| Crystal | Space group | Functional | Result |
|---|---|---|---|
| TiGaSi(151) surface | Cmcm | the study of adsorption in HSE06+D4 (starting from r2SCAN's structures) | adsorption energy of OH by HSE06+D4 -1.36 eV; adsorption energy of Cl by HSE06+D4 -1.93 eV; adsorption energy of Cl less that of OH by HSE06+D4 -0.58 eV |
| Rb2AgTaS4 | Fddd | G0W0 with spin-orbit coupling | calculated band gap 4.24 eV |